We ran r2SCAN+rVV10 on the band of the O-H stretch of hydrogen-bonded OH bonded to Si (3 modes per cell) at the reacting site before the step O-H* + HfCl4 → O-HfCl3* + HCl on β-Si$_3$N$_4$(0001) with OH and NH coverages of 6.0 and 6.0 nm⁻² (in-plane cell area of 1.5 nm²) (remark: not checked against measurements) and found that its IR band intensity per simulation cell (electric field along the surface normal) is 14 km/mol.

We ran r2SCAN+rVV10 on the band of the O-H stretch of hydrogen-bonded OH bonded to Si (the higher in wavenumber of 2 such; one mode per cell) at the reacting site after the step O-H* + SiMe3(NEt2) → O-SiMe2(NEt2)* + CH4 on hydroxylated (101) face of α-cristobalite SiO$_2$ with 4.9 OH nm⁻² present as single silanols (in-plane cell area of 1.6 nm²) (remark: not checked against measurements; the product may have lower forms) and found that its IR band intensity per simulation cell (electric field along the surface normal) is 1.5 km/mol.

We ran rev-vdW-DF2 on the band of the antisymmetric deformation of CH3 bonded to Ge (2 modes per cell) at the reacting site before the step CH3* + H* → CH4(g) (at two bonded surface atoms (Ge-CH3 and Ge-H)) on otherwise H-terminated Si(110) (in-plane cell area of 1.3 nm²) (remark: not checked against measurements) and found that its IR band intensity per simulation cell (electric field along the surface normal) is 3.1 km/mol.

When the band of the W-F stretch of F bonded to Ru and W (mixed with the skeletal bend at W bonded to five F and three Ru; the lower in wavenumber of 2 such; one mode per cell) at the reacting site after the step WF6 → WF5* + F* on bare Ru(0001) surface (in-plane cell area of 1.0 nm²) is calculated with rev-vdW-DF2 (remark: not checked against measurements; the product may have lower forms), the IR band intensity per simulation cell (electric field along the surface normal) is 0.0 km/mol.

When the band of the O-H stretch of hydrogen-bonded OH bonded to Ga and In (the higher in wavenumber of 2 such; one mode per cell) at the reacting site before the step O-SiH2(NEt2)* + H2O → O-SiH2(OH)* + HNEt2 (earlier: SiH2(NEt2)2 binds at O-H and loses NEt2 as HNEt2) on a-InGaZnO$_4$ (6.9 OH/nm²) (in-plane cell area of 1.2 nm²) is calculated with DFT (PBEsol) (remark: not checked against measurements; one small patch, and a learned potential made the glass; rough, from few k-points), the IR band intensity per simulation cell (sum over both field directions parallel to the surface) is 2000 km/mol.

When the band of the antisymmetric deformation of CH3 bonded to three Mo (mixed with the umbrella of CH3 bonded to three Mo; the lower in wavenumber of 2 such; one mode per cell) at the reacting site after the step Pt(MeCp)Me3 → Pt(MeCp)Me2* + Me* on bare Mo(110) surface (in-plane cell area of 1.1 nm²) is calculated with rev-vdW-DF2 (remark: not checked against measurements; other bonds also changed, which the equation doesn't show; the product may have lower forms), the IR band intensity per simulation cell (electric field along the surface normal) is 2.1 km/mol.

We ran rev-vdW-DF2 on the band of the O-H stretch of weakly hydrogen-bonded OH bonded to two Al (the higher in wavenumber of 2 such; one mode per cell) at the reacting site before the step O-SiMe3* + AlMe3 → O-AlMe2* + SiMe4 (earlier: SiMe3(NMe2) binds at O-H and loses NMe2 as HNMe2) on hydroxylated α-Al2O3(0001), with 15.3 bridging OH per nm² (1.4 nm² cell) (remark: not checked against measurements) and found that its IR band intensity per simulation cell (electric field along the surface normal) is 53 km/mol.

We ran r2SCAN+rVV10 on the band of the symmetric C-H stretch of CH3 bonded to Ir (one mode per cell) at the reacting site after the step SiMe3* → SiMe2* + Me* (earlier: SiMe3(NMe2) dissociates at its bond to NMe2) on bare Ir(111) surface (in-plane cell area of 1.0 nm²) (remark: not checked against measurements; the product may have lower forms) and found that its IR band intensity per simulation cell (electric field along the surface normal) is 6.0 km/mol.

We ran DFT (PBEsol) on the band of the O-H stretch of hydrogen-bonded OH bonded to three Hf (one mode per cell) at the reacting site after the step N-H* + HfCl4 → N-HfCl3* + HCl on aminated monoclinic HfO2(001), with 3.8 bridging NH2 and 3.8 bridging OH per nm² (1.1 nm² cell) (remark: not checked against measurements; the product may have lower forms; rough, from few k-points) and found that its IR band intensity per simulation cell (sum over both field directions parallel to the surface) is 400 km/mol.

We ran rev-vdW-DF2 on the band of the rock of CH3 bonded to Mg and Si (mixed with the rock of CH3 bonded to Si; the lower in wavenumber of 2 such; 2 modes per cell) at the reacting site after the step SiMe3(NMe2) → SiMe3* + NMe2* on bare (100) facet of MgO (in-plane cell area of 1.4 nm²) (remark: not checked against measurements; the product may have lower forms) and found that its IR band intensity per simulation cell (electric field along the surface normal) is 0.4 km/mol.